DFT results

r2SCAN meta-GGA gives Be$_3$O$_5$Si (P2$_1$) an energy relative to competing phases of 67 meV atom⁻¹.
a learned potential, harmonic, on a structure that the potential relaxed and DFT didn't predicts that Al$_2$B$_2$Ba$_2$FLaO$_{11}$Ti (Amm2) has a minimum optical mode frequency at Γ from a machine-learning force field (MLFF, imaginary modes negative) of -51 cm^-1, a highest zone-centre mode wavenumber from an ML force field neglecting LO/TO splitting of 1454 cm^-1, a MLIP-predicted frequency of the softest cell-doubling mode (negative for an unstable mode) of -123 cm^-1, an imaginary soft-mode frequency from an ML potential (most negative value, 0 if none) of -123 cm^-1 and a highest phonon frequency from a machine-learned interatomic potential of 1468 cm^-1.
HSE06 hybrid DFT predicts that CdZnO2 (Pmn21) has a calculated min. direct gap of 1.61 eV.
G0W0 with spin-orbit coupling predicts that BiNaSe$_2$ (R$\bar{3}$m) has a calculated E$_g$ of 1.3 eV.
r2SCAN meta-GGA gives Gd$_3$PS$_3$ (Pm$\bar{3}$m) a net spin moment of 0.0 μB/atom.
r2SCAN meta-GGA predicts that N$_8$TaZr$_6$ (Fm$\bar{3}$m) has a net spin moment of 0.0 μB/atom.
strained cells' stresses (r2SCAN) gives GeSr$_2$ (Fm$\bar{3}$m) (temperature: 600, bands: hse06, carriers: electrons, doping: 19) a longitudinal modulus C$_L$ as entered in AMSET of 56 GPa.
r2SCAN meta-GGA predicts that cubic perovskite O$_3$SrTa (Pm$\bar{3}$m) has an energy width ΔE of the transparent range above the lowest plasmon resonance of 1.83 eV, an energy width of the hyperbolic regime of 0.00 eV, a chroma of 42, a lightness L* of 62, a redness (a*) of 14 and a b* color value (+ yellow, − blue) of 39.
DFT (PBEsol) predicts that the (201) surface of Zr2OsPtSb2 (P-4m2) (remark: may be polar) has a surface energy σ of 1.8 J/m2.
r2SCAN meta-GGA predicts that Cd$_{11}$Na$_2$ (Pm$\bar{3}$) has a mass per unit volume of 7.22 g cm⁻³, a cohesive energy E$_c$ of 1.18 eV atom⁻¹ and a DOS at E$_F$ of 0.32 per eV per atom.
HSE06 hybrid DFT gives Al$_9$Cs$_2$Ge$_{10}$LuO$_{40}$Tl$_8$ (P$\bar{4}$) a calculated E$_g$ of 4.8 eV.
r2SCAN meta-GGA gives the (001) AsErPd$_5$ surface (P4/mmm) a surface energy σ of 1.2 J/m2.
phonons at Γ and the response to a field (r2SCAN+rVV10) predicts that Be$_3$N$_2$ (P6$_3$/mmc) (temperature: 300, bands: hse06, carriers: electrons, doping: 19) has a DC dielectric constant specified in the AMSET settings of 17.7 and an effective polar phonon energy of 99 meV.
HSE06 hybrid DFT gives Pb12Bi2Se15 (I4/m) (carriers: electrons) a min[E$_{CB2}$(k) − E$_{CB1}$(k)] for k near the CBM (HSE06, up to 5 eV) of 0.54 eV.
r2SCAN meta-GGA predicts that AlBiO$_6$Te (P$\bar{3}$1c) has a formation energy of -1.8 eV atom⁻¹.
r2SCAN meta-GGA gives the (011) surface of Mg2TiB6 (Pbam) a vacuum work function of 4.2 eV.
r2SCAN meta-GGA predicts that the (30$\bar{1}$) Au$_5$Sc$_4$Zr surface (C2/m) has a vacuum work function of 3.7 eV.
phonons at Γ and the response to a field (r2SCAN) predicts that AsCdP (I2$_1$2$_1$2$_1$) (temperature: 600, bands: hse06, carriers: holes, doping: 19) has a DC dielectric constant specified in the AMSET settings of 15.5 and an effective polar phonon energy of 16 meV.
r2SCAN meta-GGA gives CaO$_6$Os$_2$ (P4$_2$/mnm) a shear modulus G of 79 GPa and a tensile modulus of 211 GPa.
r2SCAN+U predicts that Cu$_3$O$_{11}$Ta$_3$Ti (C2) has a shear modulus G of 69 GPa and a tensile modulus of 187 GPa.
r2SCAN+rVV10 gives the (0001) Ca$_2$NNa$_2$ surface (P$\bar{3}$m1) a surface energy σ of 0.3 J/m2.
r2SCAN+U with the gap of HSE06, with independent particles predicts that O$_2$V(M1) has a film extinction coefficient at 365 nm of 0.46 and a film refractive index at 365 nm of 3.04.
r2SCAN meta-GGA predicts that InMg$_4$ (I4/m) has a r2SCAN logarithmically averaged phonon energy ħω_log of 13.6 meV and a λ⟨ω²⟩ (r2SCAN) of 124 meV².
r2SCAN meta-GGA predicts that GaGe$_3$Ti$_2$ (C2) (spin-orbit: if heavy) has a r2SCAN square-wire resistivity ρ (w = 8 nm, T = 300 K, any SOC correction included) of 26.7 uOhm cm.